DFT results

[DFT (r2SCAN)] CuGeAsTe [No. 31]: E_form = -0.09 eV/atom
[DFT (r2SCAN)] Nb2NiSi2 [C2/m], (112) surface, no spin: specific surface energy = 2.34 J m⁻²
[r2SCAN+rVV10] intermetallic La3Mg7In4 [No. 71]: mean surface energy of the equilibrium morphology = 1.01 J m⁻², largest {hkl} Wulff area fraction = 19 %, equilibrium morphology flatness = 1.054, elongation of the crystal's equilibrium form = 1.07, sphericity of the Wulff shape = 0.96, energy of formation for a particle 5 nanometres in size = -0.163 eV/atom
[r2SCANh] PbZn11W12O48 (lead zinc tungsten oxide) [No. 5]: calculated E_gap with SO coupling = 2.91 eV, calculated density = 8.04 g cm⁻³, energy above the lowest-energy combination of other phases = 23 meV/atom